formula, space group, case, method, remark, result
Sr2CdAsSb, Cmc2_1, "selenium-for-antimony substitution (Se_Sb), 1 in every 6 substituted", HSE06 hybrid DFT, doubtful, substitution energy -0.47 eV
NbMoO5, P4/nmm, -, r2SCAN meta-GGA, -, volume 14.0 Å³ per atom
HfTe (hafnium telluride), -, "(11-20)-oriented film, thickness ≈ 7 Å, S substituted for the outermost Te", rMS-RPBEl, -, calculated band gap 0.00 eV
intermetallic Mg2TiAu3, P4/mmm, "(110) surface plane, 6.7 Å thick film", HSE06 hybrid DFT, doubtful, spin polarisation near the Fermi level -4.38 %
intermetallic Ti2Ga5, P4/mbm, "(100) surface plane, 18.1 Å thick film", GGA-PBEsol, -, calculated band gap 0.00 eV
Nb2Si25C27, Imm2, two solute atoms near each other, r2SCAN meta-GGA, -, shortest distance between the two Nb atoms 2.978 Å
intermetallic Ir4CuGa3, I4/mmm, "(100) surface plane, 4.2 Å thick film", HISS, -, calculated band gap 0.00 eV
intermetallic Mn2IrNi3Ga2, P-4m2, -, PBEsol+DMFT, -, largest lasting moment of a d shell in the paramagnet 3.409 μB; largest instantaneous moment of a d shell 3.593 μB
SrCaTe4, P4/nbm, "(100) surface, 10.3 Å film", DFT-LDA, -, calculated smallest direct gap 1.087 eV
ordered AlAs0.25Sb0.75, P3m1, "(11-20) surface plane, 8.5 Å thick film", HSEsol, -, electron affinity 3.67 eV
Sc6FeSe2 (scandium iron selenide), P-62m, "(10-10) surface plane, 6.3 Å thick film", GGA-PBEsol, -, calculated band gap 0.00 eV
ZrCuGeAs, P4/nmm, "nickel-for-copper substitution (Ni_Cu), 1 in every 8 substituted", r2SCAN meta-GGA, -, density of states within about 0.4 eV of the Fermi level 0.201 states/eV per atom
intermetallic Ca3Tl4Al2, C2/m, -, r2SCAN meta-GGA, -, mean distance from Ca to its 14 nearest neighbours 3.481 Å
CoPdGe2Si2, R3m, -, vdW-DF-cx, -, density of states within about 0.2 eV of the Fermi level 0.267 states/eV per atom
HfTiV2O8 (hafnium titanium vanadium oxide), -, "(100)-oriented film, film thickness ~10 Å, plane indexed on the ordered lattice, S replacing the outermost O atoms", r2SCAN meta-GGA, -, work function 6.47 eV
Y3In3Se2S4, P1, -, GGA-PBEsol, doubtful, mean electronic relative permittivity 10.04; long-wavelength refractive index (mean over directions) 3.168